Q: What does ωB97M-V//PBE0-D3(BJ) give for the gas-phase reaction TiCp(NMe2)3 + HF → TiCpF(NMe2)2 + HNMe2 (remark: not checked against measurements)?
A: The reaction enthalpy at 298 K is -113.9 kJ/mol, the Gibbs energy of reaction at 298 K and 1 bar is -123 kJ/mol, the Gibbs energy of reaction at 500 K and 1 bar is -131 kJ/mol and the Gibbs energy of reaction at 700 K and 1 bar is -137 kJ/mol.

Q: What does harmonic transition-state theory on RPBE//rev-vdW-DF2 give for the reaction MoH2Cp2* → MoH2(cyclo[CCHCHCHCH])(Cp)* + H* on Si-terminated hexagonal MoSi2(10-11)?
A: The log10 of the forward rate constant in s⁻¹ (200 °C) is -0.4, the log10 of the forward rate constant in s⁻¹ (300 °C) is 1.7, the log10 of the forward rate constant in s⁻¹ (400 °C) is 3.3, the log10 of the backward rate constant in s⁻¹ (300 °C, per site at unit coverages) is -6.7 and the log10 of the reaction probability per collision from the gas (300 °C) is -16.0.

Q: What does HSE06 give for fluorine substituting for oxygen in amorphous indium gallium oxide with In:Ga = 3:1 (site: O, original bonds: O–In 2.14 Å, O–In 2.19 Å, O–In 2.28 Å) (remark: a learned potential made the glass; not checked against measurements; one site in one model; in a larger cell the conduction band may take its electrons)?
A: The transition level below conduction band (+1/-1) is -1.69 eV.

Task: estimate the optB88-vdW//rev-vdW-DF2 result for carbon adatom on CHC-precovered rhodium (111) (4.0 × 10¹⁴ CHC per cm²) (lateral cell area: 1.01 nm²) (remark: the same calculation in rev-vdW-DF2 missed its lab check on clean surfaces; the surface itself rearranges; the layer rearranges into a lower form than its reference).
Answer: formation energy (against CH4(g) and H2(g)) 1.79 eV and change in adsorption energy from the clean surface (positive if weaker) 0.33 eV

Task: estimate the ωB97M-V//PBE0-D3(BJ) result for the gas-phase reaction Nb(OtBu)5 + NH3 → Nb(NH2)(OtBu)4 + tBuOH (remark: not checked against measurements).
Answer: reaction enthalpy at 298 K 43.3 kJ/mol, Gibbs energy of reaction at 298 K and 1 bar 33 kJ/mol, Gibbs energy of reaction at 500 K and 1 bar 23 kJ/mol and Gibbs energy of reaction at 700 K and 1 bar 14 kJ/mol

Q: What does rev-vdW-DF2 on r2SCAN+rVV10 geometries give for one He atom in SiO$_2$ (amorphous, Si:OH = 6:1, model formula Si$_{36}$O$_{75}$H$_6$) (at the minimum-energy site of one simulation cell, centre 3.04 Å from the closest atom of the guest-free glass, closest contact He···O = 3.05 Å) (remark: not checked against measurements; the glass is a bond-switching model)?
A: The solution energy (from the free gas, negative if bound) is -0.06 eV.

Q: What does r2SCAN ΔSCF on r2SCAN+rVV10 geometries give for a surface Ru atom (bonded to 9 Ru, and to S of the adsorbate; 0.1 Å above the adsorbate-free surface's top heavy atom; one of 2 alike) beside intact adsorbed EtSH on pristine Ru(0001) (adsorbed at an areal density of 0.99/nm²) (remark: its lab check passed, but had no case like this; at best metastable, as a reacted form is lower)?
A: The core-level Ru 3d5/2 binding energy (from the Fermi level, calibrated to one measured line) is 279.76 eV, the core-level Ru 3d5/2 binding-energy shift (relative to the substrate's own line) is -0.24 eV, the initial-state part of the Ru 3d5/2 shift (relative to the substrate's own line) is -0.23 eV and the final-state (screening) part of the Ru 3d5/2 shift (relative to the substrate's own line) is -0.01 eV.

Q: What does r2SCAN+rVV10 give for GaEt3 adsorbed on amorphous SiO2 with 4.1 Si-CH3 per nm² (associative (non-dissociative) adsorption at 0.69 nm⁻²) (remark: not checked against measurements; one small patch, and a learned potential made the glass)?
A: The adsorption energy (negative if bound) is -0.74 eV.

Q: What does rev-vdW-DF2 give for the reaction CH* → C* + H* on Ni/Si-terminated NiSi(010) (axes b < a < c) (remark: not checked against measurements)?
A: The reaction energy (each species adsorbed separately) is 0.46 eV.

Q: What does scalar-relativistic r2SCAN give for an isolated neutral Si–S atom pair (lowest electronic state located, positive if the negative end points away from S)?
A: The dipole moment (0.9 Å apart) is 1.30 D, the dipole moment (1 Å apart) is 1.25 D, the dipole moment (1.1 Å apart) is 1.11 D, the dipole moment (1.2 Å apart) is 0.93 D, the dipole moment (1.3 Å apart) is 0.71 D and the dipole moment (1.4 Å apart) is 0.44 D.

Q: What does scalar-relativistic r2SCAN give for an isolated neutral Ta–Ir atom pair (lowest-energy state found, separate α and β spatial orbitals)?
A: The expectation value of S² (1.6 Å apart) is 0.79, the expectation value of S² (1.8 Å apart) is 2.02 and the expectation value of S² (2 Å apart) is 2.02.

Task: estimate the HSE06//r2SCAN+rVV10 result for H-adsorbed AlN(10$\bar{1}$0) (θ = 8.6 H/nm², initially adsorbate-free surface) (A = 0.93 nm² per surface cell).
Answer: shift of the vacuum level from the unmodified surface (against the potential deep in the slab) 0.85 eV